| Formula | Symmetry | Method | Result |
|---|---|---|---|
| Sc3HfAs4 | Pm-3m | r2SCAN | ρ_calc 6.31 g/cm^3; signed distance to the hull of all other phases (positive above) 7 meV/atom; cohesion energy 5.24 eV/atom; DOS at the Fermi level 0.22 per eV per atom |
| cubic Pr₂Ge₂O₇ | Fd3̄m | r2SCAN | ρ_calc 6.70 g/cm^3; signed distance to the hull of all other phases (positive above) 105 meV/atom |